Simulation summary

Calculations on LaAlN2 (space group Pna21) with r²SCAN yield an E_f of -1.48 eV/atom.

With r²SCAN, we obtain for cubic Ta2Co13Ni8B6 (space group Fm-3m) an E_f of -0.26 eV/atom.

Calculations on trigonal GaSi2Se (space group P3m1) with r2SCAN+rVV10 yield an E_f of -0.34 eV/atom.

Calculations on tetragonal Y2Cu3Al5 (space group P4mm) with r²SCAN yield an E_f of -0.47 eV/atom.